Crystal & Symmetry & Case & Method & Remark & Result \\
\hline
C_O with added H near the a-HfO2/a-In3GaZn2O8 interface & - & 0.5 Å from interface 1 on the amorphous In3GaZn2O8 side & DFT-HSE06 & one site in one model; the passivant doesn't stay bonded at the defect; this method missed its lab check & isotropic Ga-69 hyperfine coupling of the atom with the most spin (charge state +4) 1878.8 MHz \\
β-Si3N4(0001) with 6.0 F and 6.0 NH per nm² & - & etch step (*N)2SiF2 + HF(g) + H2O(g) → (*N)SiF3 + *NH + H2O(g) (HF breaking the Si-N back bond, with H2O as the proton's relay; once the site has reacted with 1 HF; the site also has a dative bond to *NH2), 1.50 nm² cell & r2SCAN+rVV10 & charges from the smooth valence density & Bader charge of the reacting N atom at the transition state -2.19 e; Bader charge of the reacting Si atom at the transition state 3.17 e; Bader charge of the reacting F atom at the transition state -0.79 e; Bader charge of the reacting O atom at the transition state -1.35 e \\
single Ti atom adsorbed on Pt(111) at a biaxial strain of −3% & - & - & r2SCAN+rVV10 & not checked against measurements; the program warned about an electronic state & hopping diffusion barrier in the easiest direction 0.162 eV \\
HCHO(ads) → HCO(ads) + H(ads) on acetylacetonate-covered Rh(111) (1.9 ligands/nm²) & - & 1.57 nm² cell, acac: acetylacetonate & harmonic transition-state theory on r2SCAN+rVV10//rev-vdW-DF2 & the same calculation in rev-vdW-DF2 missed its lab check on clean surfaces' barriers; the slab's lower magnetic state isn't used & log10 of the forward rate constant in s⁻¹ (200 °C) 13.0; log10 of the forward rate constant in s⁻¹ (300 °C) 13.1; log10 of the forward rate constant in s⁻¹ (400 °C) 13.1; log10 of the backward rate constant in s⁻¹ (300 °C, per site at unit coverages) 8.1 \\
zinc-blende ZnS & - & barium atom occupying a zinc lattice site & DFT-r2SCAN & - & Bader charge of the Ba atom (defect charge +2) 1.47 e; Bader charge of the Ba atom (defect charge +1) 1.43 e; Bader charge of the Ba atom (defect charge 0) 1.40 e \\
Zn5 on S-deficient monolayer MoS2 (freestanding, one S vacancy per 16 top S sites) & - & most stable isomer lying flat on the surface & r2SCAN+rVV10 & the flat form isn't level & shortest Zn-Zn distance within the cluster 2.36 Å; shortest distance to a surface S atom 2.52 Å; net Bader charge on the cluster 1.26 e; net Hirshfeld spin moment on the cluster 0.5 μB; adhesion energy against the free cluster frozen in this shape (positive if bound) 3.81 eV \\
disilicon dinitride oxide & Cmc21 & complex of an oxygen-on-nitrogen antisite defect and a boron atom occupying a silicon lattice site, charge 0, C1 symmetry, atom: the defect's O, with 2 Si as neighbours & DFT-r2SCAN & - & bond angle Si-O-Si 126 degrees \\
hexagonal lanthanum(III) oxide & P-3m1 & complex of a strontium atom occupying a lanthanum lattice site and a fluorine atom occupying an oxygen lattice site, charge +1, spin 1/2, on the O site with 6 La at a mean 2.73 Å, about C1 symmetry, nucleus: Sr with 6 O at 2.38 to 2.83 Å and 1 F at 2.82 Å, part of the defect, 2.83 Å from the atom with the most spin & PBEsol on HSE06 geometries & a lower, rearranged state exists & quadrupole coupling eQVzz/h of ⁸⁷Sr 52.1 MHz; net spin on the atom (in its Voronoi cell) -0.001 electrons \\
layered hexagonal (held flat) AlN with Zn on 8.33% of the cation sites and Zr on 8.33% of the cation sites & - & clamped to the wurtzite phase's (0001) plane at -3% biaxial strain, one quasi-random Al40Zn4Zr4N48 cell & r2SCAN+rVV10 & - & effective coordination number of Al 3.2; mean bond length of Al 1.773 Å; effective coordination number of Zn 3.1; mean bond length of Zn 1.870 Å; effective coordination number of Zr 3.6; mean bond length of Zr 1.970 Å \\
α-MoO3(010) following HBr adsorption on the bare surface to θ = 10.8 nm⁻² & - & removal of one surface atom as H2O(g), surface unit cell of 1.29 nm² & RPBE//r2SCAN+rVV10 & not checked against measurements; a rebuilt layer, which a real surface needn't reach; an upper bound; the slab may be too thin & removal energy (at the easiest site found, with any ligands taken from the surface) 0.14 eV \\
(101) face of alpha-cristobalite (SiO2) bearing 4.9 OCH3 groups per square nanometer & - & surface O atom (bonded to C and Si, and to Al of the adsorbate; 0.9 Å below the adsorbate-free surface's top heavy atom) beside reacted AlCl3 (split into AlCl2 (on O) and CH3Cl (with CH3 from the slab, with no bond to the surface)), surface coverage 0.61 nm⁻² & r2SCAN on r2SCAN+rVV10 geometries & other products may be lower & Bader charge of O (ground state) -1.43 e; Bader charge of O (with the core hole, counting its charge) -0.83 e \\
Ir(CH2CHCH2)2(CH2CHCH)* dissociation into Ir(CH2CHCH2)2* and CH2CHCH* on Ir(100) & - & - & r2SCAN+rVV10//rev-vdW-DF2 & the same calculation in rev-vdW-DF2 missed its lab check & activation barrier from the adsorbed reactant 0.33 eV \\
amorphous Ga-Zn-O with Ga:Zn = 1:5 & - & O atom (neighbours Zn at 1.96 Å (which has 4 O), Zn at 1.96 Å (4 O), Zn at 2.01 Å (4 O), Zn at 2.02 Å (4 O)), undefected host, quenched structure no. 7, broadening width 1 eV, energies corrected to reproduce the experimental peak in ZnO & r2SCAN with a full core hole & such values missed their lab check; a learned potential made the glass & onset of the O K-edge absorption (where the cross-section reaches 0.25 Mb) 531.71 eV; centroid of the O K-edge absorption (over 528 to 548 eV) 538.92 eV; peak energy of the O K-edge absorption (1st of 3 peaks) 534.3 eV; peak energy of the O K-edge absorption (2nd of 3 peaks) 537.5 eV; peak energy of the O K-edge absorption (3rd of 3 peaks) 545.2 eV \\
GaAlAs2 (space group P-4m2) with 6.25% of the As atoms replaced by Se (1.4×10²¹ cm⁻³) & - & ordered alloy, neutral dopants in a periodic supercell, undoped r2SCAN lattice parameters, without SOC & TASK on r2SCAN geometries & not checked against measurements & energy of the conduction valley at Γ relative to the band edge (undoped host) 0.159 eV; change on doping in the energy of the conduction valley at Γ relative to the band edge -0.039 eV; energy of the conduction valley at 0.94 of the way from Γ to M relative to the band edge (undoped host) 0.352 eV; change on doping in the energy of the conduction valley at 0.94 of the way from Γ to M relative to the band edge 0.026 eV \\
amorphous InGaZnO_x (In/Ga/Zn molar ratio 3/2/1) & - & O atom (bonded to 1 In, 2 Ga and 1 Zn; 3.86 Å from the defect) at interstitial H (charge -1; as H on metal; nearest metals Ga at 1.7 Å, Ga at 1.9 Å, Ga at 2.8 Å, Ga at 2.9 Å and In at 3.3 Å) & LAK on r2SCAN geometries & such values missed their lab check; a learned potential made the glass; usually not the lowest form at this charge & quadrupole coupling C_Q of ¹⁷O -2.63 MHz \\
GaF3(01-12) at its sixfold site & - & reaction Ga* + 3 F* + HBr(g) → Ga vacancy + GaF2Br(g) + HF(g) at a top Ga atom (originally bonded to 6 F), 2.01 nm² cell & r2SCAN+rVV10 & this method missed its lab check on which materials etch & overall reaction energy per atom removed 4.10 eV \\